[HSE06] wurtzite gallium nitride, As(N)–Ca(Ga) complex, charge 0, spin 1/2, about C3v symmetry, nucleus: Ga with 4 N at 1.96 to 1.97 Å, 3.12 Å from the atom with the most spin (remark: the isotropic part lacks core polarization): smallest-magnitude principal value of the ⁶⁹Ga hyperfine tensor = -12.1 MHz, intermediate-magnitude principal value of the ⁶⁹Ga hyperfine tensor = -13.2 MHz, largest-magnitude principal value of the ⁶⁹Ga hyperfine tensor = -13.2 MHz
[TASK] W on Si's site near the interface of SiO2 on Si(001) (model 3), 1.4 Å into the amorphous SiO2 from interface 2, at a site bonded to 4 O (remark: one site in one model; shallow levels aren't counted): stable charge state at the Si VBM = 1 e, equilibrium charge state at EF = EC in Si = 0.00 e
[r²SCAN+rVV10] SiH₃(NiPr₂) on 1L h-BN, free-standing, coverage 0.74 per nm², intact (remark: not checked against measurements): Ead (negative values indicate attraction to the surface) = -0.52 eV
[RPBE on r²SCAN geometries] trimolybdenum silicide in Pm-3n, vacancy-mediated migration of Ta, on Mo's site, paired with a vacancy of Mo (remark: not checked against measurements; an upper bound; activation energies built on it missed their lab check): migration energy along [100] = 3.17 eV, upper bound on the migration barrier for three-dimensional diffusion = 3.43 eV, highest saddle-point energy for solute jumps, relative to the most stable solute–vacancy pair = 0.85 eV
[r²SCAN on r²SCAN+rVV10 geometries] OH-terminated β-Ga₂O₃(010) with 5.8 terminal and 5.8 bridging hydroxyls per nm², surface Ga atom (bonded to 5 O, and to N of the adsorbate; 1.6 Å below the adsorbate-free surface's top heavy atom) beside the adsorbed product of the step O-H* + ZrCp(NMe2)3 → O-Zr(C5H5)(NMe2)2* + HNMe2, coverage 0.73 per nm² (remark: the product may have lower forms): Ga Bader charge (ground state) = 1.93 e, final-state partial charge on Ga from Bader analysis, including the charge of the core hole = 2.27 e
[r2SCAN] RuTi in Pm-3m, Cᵢ, most stable site, C next to 2 Ru and 4 Ti: d_min(C-Ru) = 1.91 angstrom, d_min(C-Ti) = 2.12 angstrom, distance from C to the nearest ideal Ru lattice site = 1.53 angstrom
[HSE06//r²SCAN+rVV10] α-quartz SiO2(10-10) with 7.6 vicinal silanols per nm², after adsorbing 6.1 HF per nm², removal of one surface atom as SiF4(g), 1.31 nm² cell (remark: not checked against measurements; an upper bound): minimum removal energy over the sites sampled, any ligands coming from the surface = 2.07 eV
[PBEsol on HSE06 geometries] 4H-silicon carbide in P6₃mc, C(Si)–O(C) complex, 4H polytype, charge +1, spin 1/2, on the hexagonal site of C and the quasi-cubic site of Si, about Cs symmetry, nucleus: O with 3 Si at 1.83 Å, part of the defect, 2.79 Å from the atom with the most spin: ¹⁷O isotropic hyperfine coupling constant = -45.6 MHz, anisotropic ¹⁷O hyperfine coupling constant b (A∥ = a + 2b) = -1.13 MHz, ¹⁷O CQ = 6.31 MHz, local spin population from Voronoi analysis = 0.019 electrons
[r²SCAN on HSE06 geometries] wurtzite aluminum nitride, Zn(Al)–V(Al) complex, charge -1, spin 3/2, about Cs symmetry, nucleus: Al with 4 N at 1.83 to 1.90 Å, 3.86 Å from the atom with the most spin, mean of 2 alike (remark: the isotropic part lacks core polarization): ²⁷Al isotropic hyperfine coupling constant = -7.91 MHz, b(²⁷Al) = (A∥ − A_iso)/2 = 0.35 MHz
[r²SCAN+rVV10] a single Os adatom on Ni(100) (remark: this method missed its lab check on metal adatoms): adsorption energy referenced to the isolated gas-phase atom (negative if bound) = -6.203 eV
[r2SCAN] amorphous In-Ga oxide (In:Ga = 1:1), O atom (bonded to 4 In; 3.70 Å from the defect) at an O vacancy (charge +2; the missing O was bonded to 3 In and 1 Ga; nearest metals In at 2.4 Å, In at 2.4 Å, Ga at 2.5 Å, In at 2.6 Å and Ga at 3.1 Å) (remark: such values missed their lab check; a learned potential made the glass; includes a lasting rearrangement of the glass): ¹⁷O C_Q = -0.93 MHz, η (EFG) = 0.85
[PBE0-D3(BJ)/SMD//B3LYP-D4] H₃PO₄-mediated hydrolysis of the Si-O bond in the Si(CH₂OH)(OH)₂-OSiH₃ cluster (low-k film or silane monolayer model) in aqueous solution, 3 further explicit waters, etchant at 1 mol/L, associative path (remark: this method missed its lab check; the change with temperature is unreliable): log₁₀(k_TST/s⁻¹) per bond (80 °C, [etchant] = 1 M) = 1.2, log₁₀(k_TST/s⁻¹) per bond (160 °C, [etchant] = 1 M) = 1.2
[r2SCAN] amorphous indium gallium oxide with an atomic In:Ga ratio of 1:5, O atom (bonded to 3 In and 1 Ga; to 2 In and 1 Ga without the defect; 2.82 Å from the defect) at interstitial H (charge -1; as a hydroxyl; nearest metals Ga at 2.2 Å, In at 2.6 Å, Ga at 2.8 Å, Ga at 2.8 Å and Ga at 3.1 Å) (remark: not checked against measurements; a learned potential made the glass; metals trap two of the electrons, and in HSE06 such forms are almost never as stable as charge +1; includes a lasting rearrangement of the glass; without the cell's charged background, about 0.2 eV higher per unit of positive charge; with the core hole its sign may differ): initial-state O 1s binding energy relative to the average for oxygen in the defect-free film = -0.02 eV, initial-state O 1s core-level binding energy shift relative to the same atom in the defect-free structure = 0.42 eV
[RPBE//rev-vdW-DF2] atomic F adsorbed on Al/Rh-terminated RhAl(110) precovered with 9.9 F per nm², 1.01 nm² cell (remark: the same calculation in rev-vdW-DF2 missed its lab check on clean surfaces; the surface itself rearranges; the layer rearranges into a lower form than its reference; the layer has a lower arrangement that the search missed; the search may have missed a lower arrangement of the layer; may include a further rebuilding of the surface): adsorption energy, with more negative values meaning stronger binding = -4.14 eV, adsorption energy relative to that on the clean surface (positive = destabilized) = 0.16 eV
[r²SCAN+rVV10] single Bi adatom at a close-packed step on vicinal Ir(100) (remark: this method missed its lab check on barriers): hopping activation energy on the upper side of the step, on the terrace = 0.957 eV, energy barrier for hops parallel to the step, at its lower edge = 0.549 eV, step-descent barrier by hopping, from the upper step edge = 1.282 eV, ES barrier for descent by hopping, E_saddle(step) − E_saddle(terrace) = 0.326 eV
[rev-vdW-DF2] Bi_6 on a bare (110)-oriented rutile TiO₂ substrate, lowest form found, unreacted with the surface (remark: the same calculation in r2SCAN+rVV10 missed its lab check; depends on the slab's thickness): energy gain per atom on clustering of isolated adatoms (positive if clustering is favorable) = 1.39 eV, detachment energy of one atom to an isolated adatom = 1.22 eV, cluster binding energy per atom with respect to atoms in vacuum (> 0 if bound) = 2.49 eV, splitting energy into 4-atom + 2-atom adsorbed clusters = 1.26 eV, splitting energy into 3-atom + 3-atom adsorbed clusters = 0.78 eV